Computed values

Task: estimate the r²SCAN result for a (010)-oriented RbAgPS$_{3}$ surface [#12].
Answer: surface energy 0.19 J/m^2

Q: What does r2SCAN+rVV10 give for a (101)-oriented MgHgSi$_{2}$P$_{4}$ surface [#82]?
A: The surface energy is 0.99 J/m^2.